With r2SCAN, we obtain for Ba3Mg7In2 [P2/m] a states at the Fermi level per eV per atom of its element (Ba 5d) of 0.99, a states at the Fermi level per eV per atom of its element (In 5s) of 0.021 and a states at the Fermi level per eV per atom of its element (In 5p) of 0.74. With r2SCAN, we obtain for AlCu3Pd12 [P4/mmm, tetragonal] a states at the Fermi level per eV per atom of its element (Pd 4d) of 1.16, a states at the Fermi level per eV per atom of its element (Cu 3d) of 0.20 and a states at the Fermi level per eV per atom of its element (Al 3p) of 0.23. Calculations on Y2NiGa3 [Cm] with r2SCAN yield a states at the Fermi level per eV per atom of its element (Y 4d) of 0.52, a states at the Fermi level per eV per atom of its element (Ni 3d) of 0.41, a states at the Fermi level per eV per atom of its element (Ga 4s) of 0.021 and a states at the Fermi level per eV per atom of its element (Ga 4p) of 0.24. With r2SCAN, we obtain for RhRu2 [Cmcm, orthorhombic] a states at the Fermi level per eV per atom of its element (Ru 4d) of 0.80 and a states at the Fermi level per eV per atom of its element (Rh 4d) of 0.74. Calculations on Ce5SrP6 [C2/m, monoclinic] with r2SCAN+rVV10 yield a states at the Fermi level per eV per atom of its element (Sr 4d) of 0.10, a states at the Fermi level per eV per atom of its element (Ce 5d) of 0.12, a states at the Fermi level per eV per atom of its element (Ce 4f) of 3.38 and a states at the Fermi level per eV per atom of its element (P 3p) of 0.030. With r2SCAN, we obtain for Pt9Y2Ca [R-3m, rhombohedral] a states at the Fermi level per eV per atom of its element (Ca 3d) of 0.26, a states at the Fermi level per eV per atom of its element (Y 4d) of 0.48 and a states at the Fermi level per eV per atom of its element (Pt 5d) of 0.63. Calculations on GaNi4Ti3 [P4/mmm, tetragonal] with r2SCAN yield a states at the Fermi level per eV per atom of its element (Ti 3d) of 1.33, a states at the Fermi level per eV per atom of its element (Ni 3d) of 0.67, a states at the Fermi level per eV per atom of its element (Ga 4s) of 0.033 and a states at the Fermi level per eV per atom of its element (Ga 4p) of 0.30. With r2SCAN, we obtain for AlNi6Nb [P4/mmm, tetragonal] a states at the Fermi level per eV per atom of its element (Nb 4d) of 0.14, a states at the Fermi level per eV per atom of its element (Ni 3d) of 0.12 and a states at the Fermi level per eV per atom of its element (Al 3p) of 0.22.